{"formula": "MgCu₂Al", "sg": "P6₃/mmc", "xc": "DFT-r2SCAN", "average net Bader charge per Mg atom [e]": 1.59, "average net Bader charge per Cu atom [e]": -1.42, "average net Bader charge per Al atom [e]": 1.24}
{"formula": "HfTiAu₂", "sg": "P4mm", "xc": "DFT-r2SCAN", "average net Bader charge per Hf atom [e]": 1.02, "average net Bader charge per Ti atom [e]": 1.07, "average net Bader charge per Au atom [e]": -1.05}
{"formula": "C₁₄H₃₂B₂CoO₁₈", "sg": "P1̄", "xc": "r2SCAN+rVV10", "average net Bader charge per Co atom [e]": 1.47, "average net Bader charge per H atom [e]": 0.49, "average net Bader charge per B atom [e]": 2.30, "average net Bader charge per C atom [e]": 0.12, "average net Bader charge per O atom [e]": -1.31}
{"formula": "trichromium silicide (Cr₃Si)", "sg": "Pm3̄n", "xc": "DFT-r2SCAN", "average net Bader charge per Cr atom [e]": 0.31, "average net Bader charge per Si atom [e]": -0.93}
{"formula": "NiCu₃", "sg": "Cmmm", "xc": "DFT-r2SCAN", "average net Bader charge per Ni atom [e]": -0.08, "average net Bader charge per Cu atom [e]": 0.03}
{"formula": "C₁₅H₆CuN₇S", "sg": "Pmn2₁", "xc": "r2SCAN+rVV10", "average net Bader charge per Cu atom [e]": 0.78, "average net Bader charge per C atom [e]": 0.48, "average net Bader charge per N atom [e]": -1.28, "average net Bader charge per H atom [e]": 0.13, "average net Bader charge per S atom [e]": 0.13}
{"formula": "Y₃Mg₃Zn₈", "sg": "Immm", "xc": "DFT-r2SCAN", "average net Bader charge per Y atom [e]": 1.60, "average net Bader charge per Mg atom [e]": 1.10, "average net Bader charge per Zn atom [e]": -1.01}
{"formula": "Cs₃Cd₂SnCl₉", "sg": "P3̄m1", "xc": "r2SCAN+rVV10", "average net Bader charge per Cs atom [e]": 0.89, "average net Bader charge per Cd atom [e]": 1.22, "average net Bader charge per Sn atom [e]": 1.38, "average net Bader charge per Cl atom [e]": -0.72}
{"formula": "Ca₂LaPaN₄", "sg": "P2/m", "xc": "DFT-r2SCAN", "average net Bader charge per Ca atom [e]": 1.47, "average net Bader charge per La atom [e]": 1.81, "average net Bader charge per Pa atom [e]": 2.46, "average net Bader charge per N atom [e]": -1.80}
{"formula": "C6H14CuN2O5", "sg": "C2/c", "xc": "r2SCAN+rVV10", "average net Bader charge per N atom [e]": -1.15, "average net Bader charge per H atom [e]": 0.24, "average net Bader charge per Cu atom [e]": 1.17, "average net Bader charge per C atom [e]": 0.67, "average net Bader charge per O atom [e]": -1.26}
{"formula": "Rb3Ca2PbBr9", "sg": "P-3m1", "xc": "r2SCAN+rVV10", "average net Bader charge per Rb atom [e]": 0.90, "average net Bader charge per Ca atom [e]": 1.54, "average net Bader charge per Pb atom [e]": 1.22, "average net Bader charge per Br atom [e]": -0.78}
{"formula": "Ta₂PtSe₄S₂", "sg": "C2/m", "xc": "r2SCAN+rVV10", "average net Bader charge per Pt atom [e]": 0.05, "average net Bader charge per Ta atom [e]": 1.89, "average net Bader charge per Se atom [e]": -0.60, "average net Bader charge per S atom [e]": -0.71}